DFT results

We ran DD-RSH-CAM on interstitial Mn in rhombohedral germanium(II) telluride and found that its minimum Mn–Te interatomic distance in charge state +2 is 2.77 Å and its minimum Mn–Te interatomic distance in charge state +1 is 2.78 Å.